DFT results

amorphous Ga-Zn oxide (Ga:Zn = 2:1), Zn atom (bonded to 4 O; 3.51 Å from the defect) at an O vacancy (charge +2; the missing O was bonded to 2 Ga and 1 Zn; nearest metals Ga at 2.3 Å, Zn at 2.3 Å, Ga at 2.4 Å, Ga at 3.1 Å and Ga at 3.4 Å) / HSE06 on r2SCAN geometries (remark: such values missed their lab check; a learned potential made the glass) / ⁶⁷Zn quadrupole coupling constant (C_Q) 13.0 MHz